First-principles data

Calculations on Fe substituting for Co (6-fold site) in Co2Al5 (P63/mmc) (1 in 8) with DFT (PBEsol) yield a substitutional energy of 0.78 eV. Calculations on a F atom occupying a Cl lattice site (FCl) in teepleite (Na2H4BO4Cl) (1-in-4 replacement) with DFT (r2SCAN) yield a substitutional energy of -1.26 eV.